Computed values

amorphous SiO2 surface carrying 4.1 × 10¹⁴ OH/cm², band of the twist of CH2 bonded to C and N (mixed with the rock of CH3 bonded to C; the lower in wavenumber of 2 such; one mode per cell) at the reacting site before the step (O)2Hf(NEtMe)2* + H2O → (O)2Hf(NEtMe)(OH)* + HNEtMe (earlier: Hf(NEtMe)4 binds at O-H and loses NEtMe as HNEtMe, then the grafted group loses NEtMe as HNEtMe to another O-H), A_cell = 1.5 nm² by DFT-PBEsol (remark: not checked against measurements; one small patch, and a learned potential made the glass) → infrared intensity per cell for polarization perpendicular to the surface 0.0 km/mol
fully OH-passivated Si(111) (one group on each first-layer atom), band of the Hf-Cl stretch of Cl bonded to Hf (mixed with the motion of the slab's own bonds; 2 modes per cell) at the reacting site after the step O-H* + HfCl4 → O-HfCl3* + HCl, A_cell = 1.2 nm² by DFT-PBEsol (remark: not checked against measurements; an idealized termination; the product may have lower forms; less sure, as it couples to atoms that were held; rough, from few k-points) → per-cell infrared absorption intensity summed over x and y in the surface plane 150 km/mol